{"compound": "CoPd7", "space_group": "I4/mmm", "method": "PET-OMat-S (machine-learned potential)", "remark": "without LO-TO splitting", "highest-frequency Γ mode without LO–TO splitting [cm-1]": 214}